DFT results

When P substituting for O in α-TeO2 (P41212) (3.12% P) is calculated with PBEsol, the net spin moment of the cell is 1 μB and the largest spin moment on one atom is 0.381 μB.

When a neutral missing Rb atom (7-fold site) in F$_6$Rb$_3$Rh (P$\bar{1}$) (supercell of 30 atoms) is calculated with PBEsol, the net spin moment of the cell is 1 μB and the largest spin moment on one atom is 0.279 μB.

When LaRhGe (I41md) is calculated with PET-OMAD-S (machine-learned potential) (remark: doubtful: it relaxed to a cell whose proportions differ from the given one's by over 8%; without LO-TO splitting), the highest zone-center phonon frequency is 227 cm-1.

We ran r²SCAN on a neutral La vacancy in La6In2NO (Fm-3m) (40-atom cell, from the pure elements) (remark: doubtful) and found that its formation energy is 2.1 eV.